First-principles data

ωB97X-D3(BJ) run on the gas-phase abstraction Sc(MeCp)3 + H → Sc(cyclo[C(CH2)CHCHCHCH])(MeCp)2 + H2 finished: length of the reacting C–H bond in the first reactant = 1.10 angstrom, C-H Mayer BO (reacting bond, reactant 1) = 0.96, Hirshfeld charge of Sc in the first reactant = 0.42 e, Hirshfeld (stockholder) charge on the carbon atom at the site of reaction in the first reactant = -0.11 e
harmonic transition-state theory on optB88-vdW//rev-vdW-DF2 run on reaction Mo(cyclo[C(CH2CH2)CHCHCHCH])(EtCp)* → Mo(EtCp)* + cyclo[C(CH2CH2)CHCHCHCH]* on Mo(110) (remark: the same calculation in rev-vdW-DF2 missed its lab check on barriers) finished: 200 °C forward rate constant, log10(k/s⁻¹) = 8.6, 300 °C forward rate constant, log10(k/s⁻¹) = 9.5, 400 °C forward rate constant, log10(k/s⁻¹) = 10.1, log10 of the backward rate constant in site⁻¹ s⁻¹ at 300 °C and unit coverages = 8.4
LAK on r2SCAN geometries run on amorphous-phase InGaZnO4, Zn atom (with a share of the trapped electrons; neighbours O at 1.92 and 1.95 Å; nearest metal Ga at 2.40 Å; 4.44 Å from the defect) at an O vacancy holding one H (charge -1; as H on metal; the missing O was bonded to 2 Ga and 2 Zn; nearest metals Zn at 2.0 Å, Ga at 2.0 Å, Zn at 2.0 Å, Ga at 2.4 Å and Zn at 3.3 Å) (remark: such values missed their lab check; a learned potential made the glass; metals trap two of the electrons, and in HSE06 such forms are almost never as stable as charge +1) finished: zinc-67 quadrupolar coupling C_Q = 49.1 MHz, η (EFG) = 0.26
ωB97M-V//ωB97X-D3(BJ) run on gaseous Sb(CF3), name: (trifluoromethyl)antimony finished: Sb 5p character of the added electron's orbital in the geometry-optimised anion = 95 %, root-mean-square (RMS) radius of the orbital occupied by the extra electron in the geometry-optimized anion = 1.9 angstrom
rev-vdW-DF2//r2SCAN+rVV10 run on LaF3 (0001) surface, reaction LaCl* + F* + HCl(g) → LaCl2* + HF(g) at a top La atom (originally bonded to 9 F), 1.33 nm² cell (remark: not checked against measurements) finished: ΔE_uptake of the ligand = -0.08 eV
r2SCAN on r2SCAN+rVV10 geometries run on clean Si(100)-p(2×2) with buckled dimers, F atom (bonded to Si of the surface; F-surface Si 1.60 Å) of reacted NF3 (split into N (on Si) and 3 × F (on Si)), coverage 0.85 per nm² (remark: other products may be lower) finished: Bader atomic charge q(F) in the electronic ground state = -0.85 e, final-state Bader charge of F, including the core-hole charge = -0.04 e, Bader electrons gained by the adsorbate upon core-hole creation (overestimates the charge transfer) = 0.20
ωB97M-V//ωB97X-D3(BJ) run on gas-phase dissociative electron attachment e⁻ + HfCl3(StBu) → HfCl2(StBu)⁻ + Cl (remark: not checked against measurements; a ground state's spin is unsure; spin-contaminated) finished: Eth (thermochemical, 0 K) = 4.21 eV
HSE06 ΔSCF on r2SCAN+rVV10 geometries run on amorphous Si3N4 with 4.3 NH2 and 4.3 NH per nm², Si atom (in C3H9Si; bonded to 3 C, and to N of the surface) of reacted SiHMe3 (split into C3H9Si (on N) and H (on Si)), coverage 0.86 per nm² (remark: its lab check passed, but had no case like this; one small patch, and a learned potential made the glass; the surface is metastable, as it has a lower form; other products may be lower) finished: BE(Si 2p3/2) relative to E_vac of the surface prior to adsorption (single-line experimental calibration) = 104.74 eV, Si 2p3/2 BE shift from the substrate signal = -0.53 eV
LDA run on layered hexagonal AlN doped with 4.17 cat% B, held flat, clamped to the wurtzite phase's (0001) plane at -2% biaxial strain, one quasi-random Al46B2N48 cell (remark: not checked against measurements) finished: energy referenced to the wurtzite film = 560.1 meV per formula unit
r2SCAN ΔSCF on r2SCAN+rVV10 geometries run on OH-terminated amorphous SiO2 (4.1 OH nm⁻²), In atom (bonded to 3 O of the surface) of the adsorbed product of the step O-H* + (O)2InMe* → (O)3In* + CH4 (earlier: InMe3 binds at O-H and loses Me as CH4, then the grafted group loses Me as CH4 to another O-H), coverage 0.69 per nm² (remark: its lab check passed, but had no case like this; one small patch, and a learned potential made the glass; the surface is metastable, as it has a lower form; its calibration, in a metal, may not carry over; the product may have lower forms) finished: BE(In 3d5/2) relative to E_vac of the surface prior to adsorption (single-line experimental calibration) = 452.29 eV
r2SCAN+rVV10 run on metal-ferroelectric-metal stack of (111)-oriented Pca2_1 Hf0.5Zr0.5O2 and Ir(111) electrodes at zero bias, 6 cation planes thick, ordered alloy, fcc Ir strained to fit the film, abrupt single-domain model, polarization counted from cubic fluorite, planes counted from the interface that the polarization points away from (remark: not checked against measurements) finished: out-of-plane polar offset Δz(cation–anion) at cation plane 1 = 0.13 angstrom, out-of-plane polar offset Δz(cation–anion) at cation plane 2 = 0.18 angstrom, out-of-plane polar offset Δz(cation–anion) at cation plane 3 = 0.18 angstrom, out-of-plane polar offset Δz(cation–anion) at cation plane 4 = 0.18 angstrom, out-of-plane polar offset Δz(cation–anion) at cation plane 5 = 0.17 angstrom, out-of-plane polar offset Δz(cation–anion) at cation plane 6 = 0.24 angstrom
r2SCAN+rVV10//rev-vdW-DF2 run on *Rh(CH2CHCHCH2) + *O → *Rh(CH2CHCCH2) + *OH on Rh(111) (remark: this method puts whole depositions too far uphill; the slab's lower magnetic state isn't used) finished: reaction energy relative to isolated adsorbed species, without coadsorbate interactions = 0.09 eV